Within CHGNet 0.3.0 (machine-learned potential), VInO3 [R-3] is found to have a lowest zone-center optical phonon frequency (negative if imaginary) of 94.02 cm^-1.

tetragonal VRh₃Ga₂ [P4/mmm] was studied in PET-OMat-S (machine-learned potential), where its lowest zone-center optical phonon frequency (negative if imaginary) equals 84.83 cm^-1.

4H-zinc monosulfide (+2.4% [112̄0] uniaxial strain) was studied in r2SCAN meta-GGA, where its lowest zone-center optical phonon frequency (negative if imaginary) equals 56.26 cm^-1, its κl,avg (300 K) equals 27.40 W/(m·K), its κL (⊥ c, 300 K) equals 28.22 W/(m·K), its κL,c(300 K) equals 25.75 W/(m·K) and its isotopically pure lattice thermal conductivity κ_pure at 300 K, averaged over x, y and z equals 29.42 W/(m·K). Experiment gives unstrained ZnS (cubic, F-43m) a thermal conductivity of 26.6 W/(m K) (single crystal, 298 K). Experiment gives unstrained ZnS (wurtzite, P63mc) a thermal conductivity of 27 W/(m K) (in the basal plane). Experiment gives unstrained ZnS (zincblende, F-43m) a thermal conductivity of 26.4 W/(m K) (273 K, natural mineral).

Within MACE-MPA-0 (machine-learned potential), tetragonal InPdCu₂Sn₈ [I4/mmm] is found to have a lowest zone-center optical phonon frequency (negative if imaginary) of 42.40 cm^-1.